First-principles data

Q: What does PBEsol give for intermetallic NaBaHgBi (F-43m) ((111)-plane biaxial strain: +1%)?
A: The energy relative to the unstrained cell is 0.711 meV/atom and the mean in-plane stress, positive in tension is 0.427 GPa.

Q: What does PBEsol give for TlI-type SnS ((010)-plane biaxial strain: -2%)?
A: The energy relative to the unstrained cell is 8.086 meV/atom and the mean in-plane stress, positive in tension is -2.724 GPa.